Calculated properties

a free-standing (111) film of 8 cation layers cut from monoclinic (P21/c) Hf0.5Zr0.5O2, Hf and Zr in alternate planes, with 4 × (O replaced by 2 F) on each face per 49 Å² cell | r2SCAN+rVV10 (remark: not checked against measurements) | layer-resolved ECoN, cation layer 7 from the higher-E$_{vac}$ surface: 6.7 | layer-resolved ECoN, cation layer 8 from the higher-E$_{vac}$ surface: 6.3
substrate-free ZrO$_{2}$ film with a thickness of 8 cation layers, cut parallel to the (101) plane of the polar Pca21 crystal, polar axis c, with 3 HCl taken up on each face per 37 Å² cell | r2SCAN+rVV10 (remark: not checked against measurements; it may have no barrier to the lower form; only metastable) | effective coordination number in cation layer 7, counted from the positively polarized surface: 6.6 | effective coordination number in cation layer 8, counted from the positively polarized surface: 6.1